monoclinic BSF [P21/m], neutral F-site vacancy (V_F), 24-atom cell / TASK (remark: doubtful) / calculated maximum gap around the Fermi energy 1.845 eV